Computed values

Calculations on a sheet of Sn2SeTe (+1.2% biaxial strain in its plane) with HSE06 hybrid DFT yield an ionization potential (IP) of 4.43 eV. Calculations on a two-dimensional (2D) nanosheet of In3GaTe4 (-1.5% uniaxial strain along a shortest lattice vector) with rSCAN (remark: doubtful) yield an ionization potential (IP) of 5.71 eV. With HSE06 hybrid DFT, we obtain for a two-dimensional (2D) nanosheet of AmOBr (americium(III) oxybromide) an ionization potential (IP) of 6.86 eV. Calculations on a sheet of AgF (+2% biaxial strain in its plane) with r2SCAN meta-GGA yield an ionization potential (IP) of 5.65 eV.